Simulation summary

Sr,Ta-codoped polar orthorhombic ZrO2 (Pca2₁) with 6.25% Sr and 12.5% Ta on the cation sites (stress-free, one quasi-random Zr26Ta4Sr2O64 cell, lowest unconstrained path found for polarization reversal in 32 formula units) was studied in r2SCAN+rVV10 (remark: not checked against measurements; its saddle is one of uniform reversal), where its barrier height for polarization switching equals 15.9 meV per formula unit.
Within PBEsol on HSE06 geometries, the (V_Al + Hf_Al) complex in AlN (charge +1, spin 3/2, about Cs symmetry, nucleus: N with 3 Al at 1.87 to 1.89 Å, with the most spin, mean of 2 alike) (remark: the ground state is unsure) is found to have an a_iso(¹⁴N) of 7.01 MHz, a ¹⁴N dipolar HFCC A_dip (A∥ = A_iso + 2A_dip) of 10.7 MHz, a ¹⁴N NQCC of 4.72 MHz and a N↑ − N↓ in the atom's Voronoi cell of 0.727 electrons.
the gas-phase dissociative electron attachment e⁻ + GaH2(hmds) → GaH2⁻ + hmds (hmds: bis(trimethylsilyl)amido) was studied in ωB97M-V//ωB97X-D3(BJ) (remark: not checked against measurements), where its reaction threshold energy from thermochemistry at 0 K equals 2.92 eV.
the uptake of one H2O molecule by [B(H3SiO4)(OH)2](aq) yielding [B(H3SiO4)(OH)3]⁻(aq) plus H⁺(aq) (ligand, in any protonation state: silicate) was studied in ωB97M-V/SMD//B3LYP-D4 with 12 explicit outer waters (remark: this method missed its lab check; the method's mean absolute error on like measurements is 1.6 log units), where its acid dissociation constant (pKa) at 25 °C equals 6.6 and its ΔrG⦵(25 °C) equals 37.6 kJ/mol.
Within r2SCAN meta-GGA, an O atom (bonded to 2 In and 2 Zn; 3.12 Å from the defect) at an O vacancy holding one H (charge +1; as H on metal; the missing O was bonded to 3 Zn; nearest metals Zn at 1.7 Å, Zn at 1.8 Å, Zn at 2.7 Å, Zn at 2.9 Å and Zn at 3.2 Å) in amorphous In-Zn oxide (In:Zn = 1:2) (remark: such values missed their lab check; a learned potential made the glass) is found to have a ¹⁷O quadrupole coupling C_Q (eQV_zz/h) of -1.78 MHz and a η (EFG) of 0.59.
4H polytype SiC(11-20), adsorbed Br coverage 14.9 nm⁻² on the initially clean surface (1.07 nm² cell) was studied in r2SCAN+rVV10 (remark: a rebuilt layer, which a real surface needn't reach; from a provisional projection), where its mean ICOHP per Br-Si bond, added Br with 1 Si neighbors equals -6.61 eV and its mean ICOBI per Br–Si bond, added Br with 1 Si neighbours equals 0.90.
Within r2SCAN+rVV10//rev-vdW-DF2, C2H5/Ru(0001) precovered with hfac at a density of 1.3 nm⁻² (1.59 nm² cell, hfac: hexafluoroacetylacetonate) (remark: the same calculation in rev-vdW-DF2 missed its lab check on clean surfaces; the clean surface's cell may differ in width) is found to have a shift in adsorption energy vs. the clean surface (positive if weaker) of -0.14 eV.
Within r2SCAN meta-GGA, IrAl3 [P63/mmc] (Na3As-type structure, in tension along [10-10], other stresses relaxed) is found to have a dilatation at 1% applied strain in tension of 0.3 %, a dilatation at 2.5% applied strain in tension of 0.8 %, a dilatation at 5% applied strain in tension of 1.8 %, a dilatation at 7.5% applied strain in tension of 3.0 %, a dilatation at 10% applied strain in tension of 4.5 % and a dilatation at 12.5% applied strain in tension of 5.9 %.
An O atom (bonded to Mo) of intact adsorbed MoOCl4 on fluorinated (-111) face of monoclinic-phase HfO2 carrying 18.3 fluorine atoms per square nanometer (coverage 0.76 per nm²) was studied in r2SCAN ΔSCF on r2SCAN+rVV10 geometries (remark: not checked against measurements; the surface is metastable, as it has a lower form), where its O 1s binding energy shift relative to O bonded to Mo in gas-phase MoOCl4 equals -1.11 eV, its initial-state contribution to the O 1s core-level shift relative to O bonded to Mo in gas-phase MoOCl4 equals -0.22 eV and its screening contribution to the O 1s binding energy shift with respect to O bound to Mo in gaseous MoOCl4 equals -0.89 eV.
Within optB88-vdW//rev-vdW-DF2, the reaction Cu(dmap)2(g) → Cu(s) + Hdmap(g) + CH3N(CH3)CH2C(CH3)O(g) (Hdmap: 1-dimethylamino-2-propanol, dmap: 1-dimethylamino-2-propoxide) (remark: this method missed its lab check, putting depositions too far uphill) is found to have an electronic reaction energy ΔEr of -0.47 eV, a reaction free energy ΔG(T = 200 °C, pi = 1 bar for each gas) of -1.58 eV, a reaction free energy ΔG(T = 300 °C, pi = 1 bar for each gas) of -1.80 eV and a reaction free energy ΔG(T = 400 °C, pi = 1 bar for each gas) of -2.01 eV.
Within PBEsol ΔSCF on HSE06 geometries, an O atom (bonded to 2 Si at 1.61 to 1.63 Å with an angle of 160°; 3.5 Å from the defect's centre; 2.8 Å into the amorphous SiO2 from the interface) at a Si dangling bond (backed by two O and one Si) with added SH (charge 0; 2.1 Å into the amorphous SiO2 from the interface) in a stack of Si(110) with an overlayer of SiO2 (remark: atoms' shifts narrowly missed their lab check; one small model of the interface) is found to have an O 1s BE shift (reference: mean peak position inside the amorphous SiO2, defect absent) of -0.06 eV, an O 1s ΔBE (initial-state part, ref. mean BE inside a-SiO2 without the defect) of 0.20 eV and an O 1s final-state shift, referenced to the mean peak position in the interior of the pristine amorphous SiO2 of -0.26 eV.
Within rev-vdW-DF2//r2SCAN+rVV10, acetic acid adsorbed on hydroxylated monoclinic ZrO2(001), with 7.5 bridging OH per nm² (coverage 0.93 per nm², intact) (remark: not checked against measurements; at best metastable, as a reacted form is lower in r2SCAN+rVV10) is found to have an Ead (negative values indicate attraction to the surface) of -1.18 eV.
Within HSE06 (partly with r2SCAN force constants) + T-matrix and Boltzmann transport, Cu_Sn in rutile SnO2 (charge -1, 2 unpaired electrons, no free-carrier scattering, 1e20 defects/cm³) (remark: the same calculation in r2SCAN missed its lab check on dopants that give free carriers; the defect's scattering is probably a little low; leaves out scattering by the defect's spin or reorientation) is found to have a mean phonon-defect scattering rate τ⁻¹ at a frequency of 1.5 THz of 0.49 ns⁻¹, a mean phonon-defect scattering rate τ⁻¹ at a frequency of 2 THz of 1.6 ns⁻¹, a mean phonon-defect scattering rate τ⁻¹ at a frequency of 3 THz of 15 ns⁻¹, a mean phonon-defect scattering rate τ⁻¹ at a frequency of 4 THz of 44 ns⁻¹, a mean phonon-defect scattering rate τ⁻¹ at a frequency of 6 THz of 44 ns⁻¹ and a mean phonon-defect scattering rate τ⁻¹ at a frequency of 8 THz of 40 ns⁻¹.
the surface step HCOOH* → HCO* + OH* on Ir (111) precovered by 1.9 (Cp) per nm² (1.61 nm² cell) was studied in optB88-vdW//rev-vdW-DF2 (remark: the same calculation in rev-vdW-DF2 missed its lab check on clean surfaces' barriers; the layer has a lower arrangement that the search missed; any barrier to entering the layer is left out), where its apparent activation energy relative to the gas-phase reactant equals -0.35 eV.
a single Bi adatom on a free monolayer of MoS2, with one top S in 16 missing (unreacted with the surface) was studied in HSE06+D3(BJ)//r2SCAN+rVV10 (remark: the same calculation in r2SCAN+rVV10 missed its lab check), where its E_bind vs. free atom (> 0 if bound) equals 3.73 eV.
Within rev-vdW-DF2, Rh(C2H4)2Cp adsorbed on Rh(211) precovered with 7.9 NH per nm² (1.78 nm² cell) (remark: this method missed its lab check on clean surfaces; it binds differently on the clean surface) is found to have a shift in adsorption energy vs. the clean surface (positive if weaker) of 2.11 eV.
vacant O site near the junction of HfO2 with the (001) surface of Ge (0.4 Å into the amorphous HfO2 from interface 1, the upper (001) face of Ge against HfO2, at a site bonded to 2 Ge + 1 Hf) was studied in HISS (remark: one site in one model; includes a wider rearrangement of the stack; the same calculation in HSE06 missed its lab check), where its effective correlation energy U (negative for negative-U behavior), charge state -1 equals -0.62 eV.
Within HSE06 on r2SCAN geometries, the 60 In atoms in In-Ga-Zn oxide (amorphous, 10:1:1 metal atomic ratio) (defect-free, quenched sample 6) (remark: such values missed their lab check, which had only other elements; a learned potential made the glass) is found to have a mean absolute ¹¹⁵In quadrupolar coupling constant C_Q over all sites of 222 MHz, a magnitude of the ¹¹⁵In quadrupole coupling constant C_Q averaged over the 25 atoms with 5 O nearest neighbors of 225 MHz and a magnitude of the ¹¹⁵In quadrupole coupling constant C_Q averaged over the 32 atoms with 6 O nearest neighbors of 217 MHz.
Within ωB97M-V//ωB97X-D3(BJ), the insertion reaction SiH2Cl2 + GeH2 → GeH3SiHCl2 in the gas phase is found to have a reaction enthalpy ΔHr (298 K) of -165.4 kJ/mol, a Gibbs free energy of reaction at 100 °C and 1 bar of -111.3 kJ/mol, a Gibbs free energy of reaction at 200 °C and 1 bar of -96.5 kJ/mol, a Gibbs free energy of reaction at 300 °C and 1 bar of -81.8 kJ/mol and a Gibbs free energy of reaction at 400 °C and 1 bar of -67.2 kJ/mol.
Within HSE06 hybrid DFT, H interstitial near the amorphous Al2O3/amorphous SiO2 interface (0.7 Å into the amorphous SiO2 from interface 1, bonded to 1 O at charge +1, bonded to 2 Al at charge -1) (remark: one site in one model; this method missed its lab check) is found to have an isotropic HFCC (1H) of the atom with the largest spin population, charge state 0 of 1408.6 MHz.
Within r2SCAN+rVV10//rev-vdW-DF2, MoOF4* → MoOF3* + F* on Mo(110) precovered with 3.6 C2H5/nm² (1.12 nm² cell) (remark: the same calculation in rev-vdW-DF2 missed its lab check on clean surfaces' barriers; the layer rearranges into a higher form than its reference, and a lower one may exist; it may split as it lands; the barrier may be too high, as the path starts above the reactants' lowest state) is found to have a barrier height from the adsorbed reactant to the transition state of 0.68 eV.
Within PBE0-D3(BJ)//ωB97X-D3(BJ), the gas-phase protolysis Ta(NH2)2Br3 + NH3 → Ta(NH2)3Br2 + HBr (remark: the same calculation in ωB97M-V missed its lab check on activation energies; the saddle lies below the separated products) is found to have a ΔH‡ (298 K, singlet path, vs. separated reactants) of 16.5 kJ/mol.
Within DD-r2SCAN, the (Si_i + Sb_Si) complex in Si (net spin 1 μB at charge +2 and 0 μB at charge +1) (remark: it has rearranged away from the named sites; the pair isn't bound at some charges; such values missed their lab check) is found to have an emission bandwidth at 0 K for electron capture by a center of charge +2 of 0.12 eV.
Within r2SCAN meta-GGA, an In atom (bonded to 6 O; 3.40 Å from the defect) at interstitial H (charge -1; as H on metal; nearest metals Ga at 1.8 Å, In at 2.1 Å, In at 2.3 Å, In at 3.0 Å and Ga at 3.3 Å) in amorphous indium gallium oxide with an atomic In:Ga ratio of 1:1 (remark: not checked against measurements; a learned potential made the glass; usually not the lowest form at this charge; without the cell's charged background, about 0.2 eV higher per unit of positive charge; with the core hole its sign may differ) is found to have an initial-state In 1s binding energy relative to the average for indium in the defect-free film of 0.02 eV and an initial-state chemical shift of the In 1s XPS binding energy from the same atom's defect-free value of 0.05 eV.